First-principles data

## SiHCl3 + SiH4 → SiH3SiCl3 + H2 (silylation, gas phase)
transition-state theory with Eckart tunneling on r2SCAN-D4//ωB97X-D3(BJ) results
remark: not checked against measurements
log10 of the high-pressure-limit rate constant (cm³ molecule⁻¹ s⁻¹) at 100 °C: -49.7
log10 of the high-pressure-limit rate constant (cm³ molecule⁻¹ s⁻¹) at 200 °C: -42.1
log10 of the high-pressure-limit rate constant (cm³ molecule⁻¹ s⁻¹) at 300 °C: -37.1
log10 of the high-pressure-limit rate constant (cm³ molecule⁻¹ s⁻¹) at 400 °C: -33.5

## one V atom on defect-free freestanding single-layer 1H-WSe2, at the transition state for passing through
r2SCAN+rVV10 results
remark: the spin state depends on the k-mesh; the top is a crossing of two electronic states
Hirshfeld spin population of V, N↑ − N↓: 2.03 μB
net magnetic moment (spin): 3 μB

## amorphous SiO2 with a methylated surface, used as a model of SiOCH, having 2.8 Si-CH3 and 1.4 OH per square nanometer, benzenethiol adsorbed, 1.45 nm² cell, gas at 10 Pa
transition-state theory on r2SCAN+rVV10 results
remark: not checked against measurements; one patch of a glass that a learned potential made; the slab may have a lower form
base-10 logarithm of the equilibrium fractional coverage of the intact adsorbate at 250 °C, without reactions: -6.0

## clean ruthenium (0001) surface, reaction CoCp2 → Co(C5H5)* + C5H5* (CoCp2 = bis(cyclopentadienyl)cobalt), 1.01 nm² cell, gas at 10 Pa
transition-state theory on optB88-vdW//r2SCAN+rVV10 results
remark: r2SCAN+rVV10 missed its lab check on sticking probabilities; a higher saddle may lie on the way; an unconfirmed saddle; crowded by its periodic images; its electronic state is in doubt; with estimated vibrations
log10 of the net rate per site in s⁻¹ at 150 °C, ignoring competing reactions: 4.2
log10 of the net rate per site in s⁻¹ at 250 °C, ignoring competing reactions: 4.2
log10 of the net rate per site in s⁻¹ at 350 °C, ignoring competing reactions: 4.2
log10 of the net rate per site in s⁻¹ at 450 °C, ignoring competing reactions: 4.1

## electron-induced cleavage of a free W(C6H6)(CO)3 molecule into neutral W(C6H6)(CO)2, the CO⁺ fragment ion and 2 outgoing electrons
B2GP-PLYP-D3(BJ)//ωB97X-D3(BJ) results
remark: not checked against measurements
thermochemical threshold at 0 K: 16.75 eV

## gaseous Ni(C2H4)(CO)2, name: dicarbonyl(ethylene)nickel
ωB97X-D3(BJ) results
shortest central atom–ligand distance d(Ni–C): 1.792 Å
maximum Ni–C distance (central atom to ligand): 2.010 Å
θ_C-Ni-C: 115 °
smallest C-Ni-C2H4 angle: 122 degrees
largest C-Ni-C2H4 angle: 123 degrees

## Ir [Fm-3m, no. 225], under a constant hydrostatic pressure of 8 GPa, in tension along [100], other stresses relaxed, stress and strain counted from the hydrostatic state
PBEsol results
remark: not checked against measurements; in r2SCAN an instability sets in before the peak
ideal tensile strength σ_ideal at the first Cauchy stress maximum: 59.0 GPa
ε_eng at peak tensile stress: 27.5 %

## the gas-phase dissociative electron attachment e⁻ + AgBr → Ag⁻ + Br
ωB97M-V//ωB97X-D3(BJ) results
remark: not checked against measurements; includes a large, rough spin-orbit shift
thermochemical threshold at 0 K: 1.78 eV

## am-Ga2O3, O atom (bonded to 3 Ga at 1.83 to 1.95 Å), defect-free, quenched sample 4
r2SCAN results
remark: such values missed their lab check; a learned potential made the glass
¹⁷O QCC (C_Q): 6.87 MHz
electric field gradient asymmetry parameter: 0.31

## BN [F-43m, no. 216], C_i diffusion, path: the lowest for long-range travel, charge 0
PBEsol results
remark: a rival form or path lies close; not checked against measurements
migration volume (positive if pressure raises the barrier): -0.2 Å^3
lowest slope of migration energy vs. tensile biaxial strain in the (001) plane among hop orientations: -108 meV/%
highest slope of migration energy vs. tensile biaxial strain in the (001) plane among hop orientations: 182 meV/%
minimum strain derivative of the migration barrier over orientations, uniaxial stress along [110] (tensile strain positive): -159 meV/%
highest change in migration barrier per unit tensile strain over all orientations, uniaxial stress along [110]: 112 meV/%

## gas-phase dissociative electron attachment e⁻ + OSiMe3 → Si(O)Me2 + CH3⁻, parent molecule: trimethylsiloxyl radical
B2GP-PLYP-D3(BJ)//ωB97X-D3(BJ) results
remark: not checked against measurements
thermochemical threshold at 0 K: 0.98 eV

## cell of 16 MgO formula units in the NaCl structure with 4 Be substituting for Mg, one quasi-random cell, (001) film clamped to the lattice of TiN, space group P1
r2SCAN+rVV10 results
remark: not checked against measurements
average Be–ligand bond length: 1.596 Å
min. Be bond length: 1.549 Å
effective coordination number of Be: 3
maximum displacement of beryllium atoms from their ideal sites: 0.98 Å
average Mg–ligand bond length: 2.089 Å
min. Mg bond length: 1.973 Å